Calculated properties

compound	space group	system	method	remark	A<sub>iso</sub>(¹⁷⁷Hf) [MHz]	dipolar ¹⁷⁷Hf hyperfine coupling constant T (A∥ = a<sub>iso</sub> + 2T) [MHz]
monoclinic HfO<sub>2</sub>	P2<sub>1</sub>/c	Ba-Nb pair (BaHf–NbHf), charge -2, spin 1/2, about C1 symmetry, nucleus: Hf with 7 O at 2.05 to 2.23 Å, 3.37 Å from the atom with the most spin	PBEsol on HSE06 geometries	hardly checked against measurements for such a metal; the isotropic part lacks core polarization	20.1	0.41